[r2SCAN+D3(BJ)-ATM] RbLiGeF₆ (P312): m_e* = 0.66 m_0
[GGA-PBEsol] BeCdSe2 (Pmn21): m_e* = 0.15 m_0